DFT results

When Ni2 Re1 (Cmcm) is calculated with r2SCAN, the D(E) averaged from about 0.2 eV below to about 0.2 eV above E_F is 0.678 states/eV per atom.
When Mo1 Ni1 Ru2 (P-6m2) is calculated with r2SCAN, the ab-plane electron-phonon resistivity at room temperature is 26.74 μΩ cm, the phonon-limited resistivity along the c axis at room temperature is 36.74 μΩ cm, the electron-phonon coupling constant λ is 0.887 and the 300 K electron mean free path is 2.300 nm.
We ran HSEsol on Pd2 Sn1 Y1 (Fm-3m) (at 2.5 GPa) and found that its wavenumber of the lowest-lying optical phonon at the Brillouin zone centre (negative if imaginary) is 65.54 cm^-1.
We ran HSE06 on In1 Li5 O4 (P2/m) and found that its unit-cell parameter a is 5.212 angstrom, its unit cell dimension b is 3.232 angstrom, its lattice parameter c is 5.407 angstrom, its theoretical density is 3.895 g/cc, its mean distance to the closest neighbouring atom is 1.943 angstrom and its angle between the a and c axes of the conventional cell is 92.14 degrees.
We ran LAK on B1 La1 Pd1 Rh2 (P4/mmm) and found that its calculated band gap E_g is 0.00 eV.
When Cu1 Mo1 (P21/m) (on the lattice of MoAg) is calculated with HSE12s+SOC, the D(E) averaged from about 0.2 eV below to about 0.2 eV above E_F is 0.436 states/eV per atom.
When Cu3O (P6322) (on the lattice of Cu3N) is calculated with HSE06 (remark: without LO-TO splitting), the highest optical phonon frequency at Γ is 221 cm^-1.
We ran GFN1-xTB (tight binding) on Cd1 Cl4 Cu2 (P-42m) (on the lattice of Cu2ZnCl4) and found that its calculated min. direct gap is 2.542 eV.